Compound & Symmetry & System & Method & Remark & Specific surface energy [J m⁻²] \\
\hline
KMnTe$_{2}$(100) & I$\bar{4}$m2 & d$_{slab}$ = 10.7 Å & hybrid DFT (HSE06) & doubtful: it includes the strain energy of another functional's geometry & 0.39 \\
Sc$_{6}$PdSi$_{2}$(10$\bar{1}$0) & P$\bar{6}$2m & d$_{slab}$ = 6.3 Å & r2SCAN+SOC & doubtful: it includes the strain energy of another functional's geometry & 1.26 \\
CrB-type YGe(100) & - & d$_{slab}$ = 10.6 Å & MACE-MPA-0 (machine-learned potential) & - & 1.41 \\
plutonium oxide chloride(100) & P4/nmm & d$_{slab}$ = 9.8 Å & DFT (PBEsol) & - & 0.77 \\
Nb$_{5}$V(100) & C2/m & d$_{slab}$ = 9.7 Å & PET-MAD-S 1.6 (machine-learned potential) & - & 2.39 \\
YbNi$_{4}$As$_{2}$(001) & P4$_{2}$/mnm & d$_{slab}$ = 9.2 Å & DFT (r2SCAN) & - & 1.66 \\
Cd$_{3}$S$_{2}$Se(010) & Fdd2 & d$_{slab}$ = 6.3 Å & Stillinger-Weber (force field) & - & 0.85 \\
ordered Ta$_{1.5}$Nb$_{1.5}$Pt(10$\bar{1}$0) & R32 & d$_{slab}$ = 8.4 Å & hybrid DFT (HSE06) & doubtful: it includes the strain energy of another functional's geometry & 2.79 \\
TaO2 & I41/a & (110) surface, 6.8 Å film & SG4 & doubtful: it includes the strain energy of another functional's geometry & 0.87 \\
ScIrCoGa(110) & F$\bar{4}$3m & d$_{slab}$ = 8.6 Å & hybrid DFT (HSE06) & doubtful: it includes the strain energy of another functional's geometry & 2.12 \\
Mg$_{4}$Sc$_{3}$Ag(110) & P4/mmm & d$_{slab}$ = 7.4 Å & r2SCAN+SOC & doubtful: it includes the strain energy of another functional's geometry & 1.10 \\
VPd$_{2}$Ag(110) & P4/mmm & d$_{slab}$ = 9.8 Å & hybrid DFT (HSE06) & doubtful: it includes the strain energy of another functional's geometry & 1.39 \\
AuAg$_{2}$SiSe$_{4}$(100) & I$\bar{4}$2m & d$_{slab}$ = 8.7 Å & hybrid DFT (HSE06) & doubtful: it includes the strain energy of another functional's geometry & 0.20 \\
Sr$_{2}$PtNiO$_{6}$(11$\bar{2}$0) & R$\bar{3}$ & d$_{slab}$ = 11.1 Å & DFT (LDA) & doubtful: it includes the strain energy of another functional's geometry & 1.46 \\
YScCu$_{2}$Ga$_{2}$(11$\bar{2}$0) & P$\bar{3}$m1 & d$_{slab}$ = 4.2 Å & PET-MAD-S 1.6 (machine-learned potential) & - & 1.58 \\
LaNi$_{2}$Al$_{5}$(010) & Immm & d$_{slab}$ = 17.5 Å & DFT (r2SCAN) & - & 1.66 \\
GaAl$_{2}$As$_{3}$(11$\bar{2}$0) & P3m1 & d$_{slab}$ = 8.0 Å & MS2 & doubtful: it includes the strain energy of another functional's geometry & 0.82 \\
Ti$_{2}$NAs(11$\bar{2}$0) & R3m & d$_{slab}$ = 6.3 Å & r2SCAN+D3(BJ) & - & 2.30 \\
BaPd2Ga & P63/mmc & (11-20) surface, 8.8 Å film & DFT (r2SCAN) & - & 0.84 \\
Ta5Ru6Cu & Immm & (001) surface, 19.7 Å film & hybrid DFT (HSE06) & doubtful: it includes the strain energy of another functional's geometry & 2.71 \\
YCuPb(10$\bar{1}$0) & P6$_{3}$mc & d$_{slab}$ = 3.9 Å & PET-OMAD-S (machine-learned potential) & - & 1.23 \\
ZrNb$_{3}$C$_{2}$N$_{2}$(110) & P4/mmm & d$_{slab}$ = 6.7 Å & PET-OMat-S (machine-learned potential) & - & 1.10 \\
BaPd$_{8}$P$_{2}$(001) & C2/m & d$_{slab}$ = 7.5 Å & hybrid DFT (HSE06) & doubtful: it includes the strain energy of another functional's geometry & 1.07 \\
Tl$_{5}$BiTe$_{4}$(010) & C2/m & d$_{slab}$ = 9.0 Å & PET-MAD-S 1.6 (machine-learned potential) & - & 0.25 \\
Ni$_{7}$Al(100) & I4/mmm & d$_{slab}$ = 7.0 Å & r2SCAN+rVV10 & doubtful: it includes the strain energy of another functional's geometry & 2.83 \\
SrMgAgSn$_{2}$(100) & I$\bar{4}$m2 & d$_{slab}$ = 13.8 Å & DFT (PBEsol) & - & 0.83 \\
MgTi$_{4}$O$_{8}$(001) & F$\bar{4}$3m & d$_{slab}$ = 8.4 Å & DFT (r2SCAN) & - & 0.78 \\
TiNiGa(10$\bar{1}$0) & P$\bar{6}$2m & d$_{slab}$ = 11.6 Å & DFT (r2SCAN) & - & 2.37 \\
Ta$_{4}$SnC$_{2}$P(11$\bar{2}$0) & P$\bar{6}$m2 & d$_{slab}$ = 4.9 Å & r2SCAN+SOC & doubtful: it includes the strain energy of another functional's geometry & 2.29 \\
CaCo$_{2}$BP(100) & I4mm & d$_{slab}$ = 5.4 Å & hybrid DFT (HSE06) & doubtful: it includes the strain energy of another functional's geometry & 1.99 \\
HfNiGa(10$\bar{1}$0) & P$\bar{6}$2m & d$_{slab}$ = 11.8 Å & DFT (r2SCAN) & - & 2.39 \\
YZn2Ge2 & Cmcm & (110) surface, 7.8 Å film & rev-vdW-DF2 & doubtful: it includes the strain energy of another functional's geometry & 1.23 \\